DFT results

* CdGeIn2O5 (P3m1, #156): rev-vdW-DF2 cell volume per atom 13.6 Å³ per atom
* ordered TiFeRhAl0.5Ga0.5 (P-4m2, #115): PBEsol (remark: without LO-TO splitting) top zone-centre optical mode 391 cm^-1
* CoAg (R-3m), +1.6% biaxial strain in the (0001) plane: r2SCAN cell volume per atom 14.7 Å³ per atom
* InSbF6 (R-3, #148), with the lattice vectors of InAsF6: AM05 calculated lowest direct band-gap energy E_dir 3.476 eV